We ran r2SCAN ΔSCF on r2SCAN+rVV10 geometries on a Ge atom (in GeH3; bonded to 3 H, and to Al of the surface) of the adsorbed product of the step GeH4 → GeH3* + H* on bare Al(111) (coverage 0.91 per nm²) (remark: not checked against measurements; a 3p hole stands in for the 3d one; the product may have lower forms) and found that its core-level Ge 3d5/2 binding-energy shift (relative to Ge bonded to 4 H in gaseous GeH4, after adding the adsorbate-free surface's work function) is -3.65 eV, its initial-state part of the Ge 3d5/2 shift (relative to Ge bonded to 4 H in gaseous GeH4, after adding the adsorbate-free surface's work function) is -0.62 eV and its final-state (screening) part of the Ge 3d5/2 shift (relative to Ge bonded to 4 H in gaseous GeH4, after adding the adsorbate-free surface's work function) is -3.03 eV. We ran LAK on r2SCAN geometries on Zn2SnO4 (P4122) doped with 1.5×10^21 cm^-3 W on Zn sites (6.25% substitution) (r2SCAN cell dimensions of the dopant-free crystal, periodic neutral dopants on 6-coordinate sites with O ligands, local point group 2, spin-orbit effects excluded) (remark: not checked against measurements) and found that its Fermi level above the conduction band edge (undoped host with as many electrons in jellium) is 1.366 eV. We ran DD-r2SCAN on boron at an interstitial site (B_{i}) in alpha-quartz SiO2 (P3221, trigonal) (total magnetic moment 1 μB for q = 0 and 0 μB for q = -1, metastable configuration at q = 0) (remark: one charge is never the lowest (negative U); one vibration describes it poorly; such barriers missed their lab check, and real ones can be far lower) and found that its Marcus capture barrier (hole capture at charge -1) is 2.26 eV. We ran optB88-vdW//rev-vdW-DF2 on the reaction Ta(NH3)Cp(CO)4* → TaCp(CO)4* + NH3* on N-terminated ε-TaN(10-11) (remark: this method puts whole depositions too far uphill) and found that its reaction energy (each species adsorbed separately) is -1.19 eV. We ran PBEsol ΔSCF on HSE06 geometries on a Hf atom (bonded to 6 O at 2.05 to 2.39 Å; 2.0 Å from the defect's centre; 6.3 Å into the monoclinic HfO2 from the other interface) at an O vacancy (charge 0; 5.9 Å into the monoclinic HfO2 from the interface) in a stack of amorphous SiO2 with a monoclinic HfO2(001) overlayer (remark: atoms' shifts narrowly missed their lab check; one small model of the interface; the frozen core made Hf's shifts 21% too large in test molecules) and found that its core-level Hf 4f binding-energy shift (relative to the same atom without the defect) is -0.37 eV, its initial-state part of the Hf 4f shift (relative to the same atom without the defect) is 0.01 eV and its final-state (screening) part of the Hf 4f shift (relative to the same atom without the defect) is -0.38 eV. We ran ωB97M-V//ωB97X-D3(BJ) on the vapor-phase ligand metathesis of MoOF4 with SiCl4 giving MoOClF3 and SiCl3F and found that its Eckart tunneling factor at the highest transition state (100 °C) is 1, its Eckart tunneling factor at the highest transition state (200 °C) is 1, its Eckart tunneling factor at the highest transition state (300 °C) is 1 and its Eckart tunneling factor at the highest transition state (400 °C) is 1. We ran ωB97M-V/SMD//B3LYP-D4 on the aqueous-phase TS2 for Si-O bond dissociation of the organosilicate low-k dielectric cluster Si(CH3)2(OH)-OSi(OH)3 by H2PO4⁻ (3 further explicit waters, etchant at 1 mol/L, associative path; at this point: H transfer) and found that its Si-O Wiberg bond order (bond to the leaving group) is 0.48, its intrinsic atomic orbital charge on the central Si is 1.64 e and its intrinsic atomic orbital charge on the leaving O is -1.03 e. We ran PBEsol (partly with r2SCAN force constants) + T-matrix on calcium incorporated on the magnesium sublattice (Ca_{Mg}) in rock-salt MgO (electrically neutral) (remark: not checked against measurements) and found that its lowest resonant phonon-scattering frequency (sharp or broad, from the scattering phase shifts) is 11 THz. We ran ωB97X-D3(BJ) on the transition state of the gas-phase protolysis Rh(C2H4)2Cp + PH3 → Rh(C2H4)2(PH2) + CpH (on the singlet surface) and found that its H-C distance (forming bond) is 1.34 Å and its H-C Mayer bond order (forming bond) is 0.49. We ran r2SCAN on barium incorporated on the zinc sublattice (Ba_{Zn}) in ordered ZnSe0.25S0.75 (P-43m, cubic) (ordered phase of the alloy) and found that its Bader charge of the Ba atom (defect charge 0) is 1.43 e. We ran r2SCAN+rVV10 on an isolated slab with 6 metal-atom layers built from bulk P21/c ZrO2 in the (-111) orientation (2 × H2O on each surface, 2 Gd replacing Zr with 1 O vacancy per 44 Å², dopants in cation layer 1) (remark: this method missed its lab check) and found that its segregation energy from the film's middle (negative if favorable) is -0.905 eV per Gd. When a surface O atom (bonded to 3 Zr, and to Hf of the adsorbate; 0.7 Å below the adsorbate-free surface's top heavy atom) beside intact adsorbed HfCp2Cl2 on (-111)-oriented monoclinic ZrO2 after surface hydroxylation (4.5 × 10¹⁴ OH/cm² in bridging sites) (θ = 0.75 nm⁻²) is calculated with r2SCAN on r2SCAN+rVV10 geometries (remark: partly dissociated, with a bond stretched by over 18%; at best metastable, as a reacted form is lower; a bond of the surface opens), the Bader charge of O (ground state) is -1.37 e and the Bader charge of O (with the core hole, counting its charge) is -0.85 e. When silver at an interstitial site (Ag_{i}) in ordered Ga0.5Al0.5Sb (P-4m2, tetragonal) (ordered phase of the alloy) is calculated with HSE06 (remark: a lower state may be missing; the guest may have taken a host atom's site; this method missed its lab check), the lowest stable charge is -1 e. We ran optB86b-vdW on r2SCAN geometries on Sb migration by the interstitial mechanism in NbC (Fm-3m) (remark: not checked against measurements; a lower path may be missing) and found that its migration barrier (in all three dimensions) is 4.34 eV, its solution energy at the highest saddle (against bulk Sb) is 15.55 eV and its migration barrier as a true interstitial, never resting on a host atom's site is 1.41 eV. When gaseous La(NH2)(NMe2)2 (name: amidobis(dimethylamido)lanthanum) is calculated with binary-encounter-Bethe (BEB) theory on G0W0 levels//ωB97X-D3(BJ) (remark: not checked against measurements), the total electron-impact ionization cross section at 50 eV is 26.6 Å², the total electron-impact ionization cross section at 70 eV is 27.8 Å², the total electron-impact ionization cross section at 100 eV is 26.8 Å², the total electron-impact ionization cross section at 200 eV is 20.9 Å², the total electron-impact ionization cross section at 500 eV is 12.1 Å² and the total electron-impact ionization cross section at 1000 eV is 7.32 Å². We ran RPBE on interstitial B at the coincidence interface of Si-terminated CoSi2(111) with bcc Ta(110) (1 solute per 1.22 nm², 5:8 surface unit cell match, twist angle 24.7°, Ta strain 0.5% and -1.5%) (remark: the same calculation in r2SCAN missed its lab check; an idealized interface, with no sites tried inside the Ta; it's nearly two separate defects in one place; on the faces it's nearly two separate defects; the conductor would break within itself first) and found that its Rice-Wang change in the work of separation per solute atom (negative if embrittling) (solute on the Ta fracture surface) is -0.21 eV. When NiCp(NO) adsorbed on Ni/Si-terminated NiSi(111) precovered with 4.3 I per nm² (surface cell area 1.16 nm²) is calculated with rev-vdW-DF2 (remark: the layer rearranges into a higher form than its reference, and a lower one may exist), the longest C-C bond length within the adsorbate is 1.45 Å, the Ni-N bond length within the adsorbate is 2.04 Å and the N-O bond length within the adsorbate is 1.52 Å. We ran RPBE at r2SCAN's lattice on Ge on C's site next to O on C's site in C (Fd-3m) (charge -2, Cs symmetry, local vibrational mode: the only one found about its light atoms, mainly a stretch of C-O) and found that its harmonic wavenumber is 1646 cm-1. When a Zn atom (bonded to 4 O; 3.55 Å from the defect) at an O vacancy (charge 0; the missing O was bonded to 1 Ga and 2 Zn; nearest metals Zn at 1.6 Å, Zn at 1.6 Å, Ga at 1.6 Å, Zn at 3.3 Å and Zn at 3.4 Å) in amorphous Ga-Zn oxide (Ga:Zn = 1:2) is calculated with LAK on r2SCAN geometries (remark: such values missed their lab check; a learned potential made the glass), the quadrupole coupling C_Q of ⁶⁷Zn is -23.7 MHz. When the Pt(111)/Pca2_1-Hf0.5Zr0.5O2(111)/Pt(111) junction in short circuit (6 cation planes thick, ordered alloy, fcc Pt strained to fit the film, abrupt single-domain model, polarization counted from cubic fluorite, with Y in place of all the outermost cations and 1/2 O removed for each outermost cation at its top interface, polarized away from the top interface, at the interface that the polarization points toward) is calculated with r2SCAN+rVV10 (remark: not checked against measurements), the areal density of contacts from the film's Zr to the electrode's Pt is 13.3 per nm², the shortest length of contacts from the film's Zr to the electrode's Pt is 2.90 Å and the mean length of contacts from the film's Zr to the electrode's Pt is 3.29 Å. When one Ne atom in amorphous phase of MgSiO3 (at one cell's bottleneck, in a ring of 1 Mg, 4 Si and 5 O atoms, centred 1.77 Å from the nearest atom of the undisturbed glass, closest contact Ne to O 2.28 Å, at the transition state) is calculated with r2SCAN+rVV10 (remark: a learned potential made the glass), the harmonic wavenumber of the guest with the glass held still (highest mode) is 410 cm-1 and the harmonic wavenumber of the guest with the glass held still (2nd highest mode) is 300 cm-1. When tin incorporated on the indium sublattice next to nitrogen incorporated on the oxygen sublattice (Sn_{In}–N_{O}) in InGaZnO4 (P2/m, monoclinic) (cation-ordered cell, In site with 6 O neighbours (mean In–O 2.19 Å), O site with 1 Ga + 3 In neighbours (mean 2.15 Å), total moment 1 μB at q = +3 and 2 μB at q = +2, metastable configuration at q = +2) is calculated with r2SCAN (remark: it has rearranged away from the named sites; one charge is never the lowest (negative U); the pair isn't bound at some charges; such energies were too low in their lab check), the vertical photoionization energy (electron release from charge +2) is 1.32 eV and the vertical emission energy if radiative (hole capture at charge +2) is 0.47 eV. We ran r2SCAN on fluorine at an interstitial site next to boron incorporated on the carbon sublattice (F_{i}–B_{C}) in 4H-SiC (P63mc, hexagonal) (4H polytype, charge +1, Cs symmetry, atom: the defect's B, with 1 F and 3 Si as neighbours) and found that its on-site force constant (stiffest axis, with all other atoms held) is 27.7 eV/Å², its on-site force constant (middle axis, with all other atoms held) is 24.7 eV/Å² and its on-site force constant (softest axis, with all other atoms held) is 12.0 eV/Å². When MoO2I* → MoOI* + O* on Mo(110) precovered with 6.2 O/nm² (surface cell area 1.12 nm²) is calculated with r2SCAN+rVV10//rev-vdW-DF2 (remark: this method puts whole depositions too far uphill; the layer rearranges into a higher form than its reference, and a lower one may exist), the reaction energy (each species adsorbed separately) is -0.65 eV.